Computed values

At the optB88-vdW//rev-vdW-DF2 level, the reaction Ru(cyclo[CH2CHCHCHCHCH])(cymene)* → Ru(cymene)* + cyclo[CH2CHCHCHCHCH]* on Ru(0001) (cymene: p-cymene) (remark: the same calculation in rev-vdW-DF2 missed its lab check; the barrier may be far too high, as the path may not begin at the reactant's lowest pose; no saddle, as the path falls straight to the products) shows an E$_{max}$(proposed path) − E(adsorbed reactant) of 0.85 eV.
At the RPBE//rev-vdW-DF2 level, the reaction TaF5* → TaF4* + F* on N-terminated ε-TaN(10-11) (remark: no saddle was found on the path) shows an E$_{max}$(proposed path) − E(adsorbed reactant) of 0.02 eV and a barrier along the proposed path, relative to the gas-phase reactant of -2.02 eV.
According to r2SCAN+rVV10//rev-vdW-DF2, ZnCl* + * → Zn* + Cl* on Co(0001), with * a surface site (remark: the same calculation in rev-vdW-DF2 missed its lab check; no saddle was found on the path) has an E$_{max}$(proposed path) − E(adsorbed reactant) of 0.22 eV.
At the RPBE//rev-vdW-DF2 level, the dissociation step *Ni(CO)$_2$ → *Ni(CO) + *CO on the (111) facet of NiSi terminated by both Ni and Si (remark: no saddle was found on the path) shows an E$_{max}$(proposed path) − E(adsorbed reactant) of 0.24 eV.
At the optB88-vdW//rev-vdW-DF2 level, the reaction AlH2(Me-amd)* → AlH(Me-amd)* + H* on Al/Sc-terminated Al3Sc(111) (Me-amd: N,N'-dimethylacetamidinate) (remark: the same calculation in rev-vdW-DF2 missed its lab check; no saddle, as the path falls straight to the products; the top lies below the separated reactants or products) shows an E$_{max}$(proposed path) − E(adsorbed reactant) of -0.04 eV and a barrier along the proposed path, relative to the gas-phase reactant of -1.53 eV.
At the r2SCAN+rVV10//rev-vdW-DF2 level, the reaction Mo(CH3NCH2)(N(CH3)2)3* → Mo(N(CH3)2)3* + CH3NCH2* on Si-terminated hexagonal MoSi2(10-11) (remark: the same calculation in rev-vdW-DF2 missed its lab check; no saddle, as the path falls straight to the products) shows an E$_{max}$(proposed path) − E(adsorbed reactant) of 0.10 eV.
At the r2SCAN+rVV10//rev-vdW-DF2 level, the conversion of adsorbed MoO$_2$(NH)Cl$_2$ to adsorbed MoO$_2$(HCl)NCl on Mo/N-terminated β-Mo$_2$N(001) (remark: the same calculation in rev-vdW-DF2 missed its lab check; no saddle was found on the path; the top lies below the separated reactants or products) shows an E$_{max}$(proposed path) − E(adsorbed reactant) of 1.21 eV.
According to RPBE//rev-vdW-DF2, CHCCHCCH(ads) → CHCCH(ads) + CHC(ads) on RuAl(100) with Al termination (remark: no saddle was found on the path) has an E$_{max}$(proposed path) − E(adsorbed reactant) of 1.77 eV.